Computed values

When a sheet of GaSBr is calculated with GGA-PBE, the electron affinity is 4.75 eV.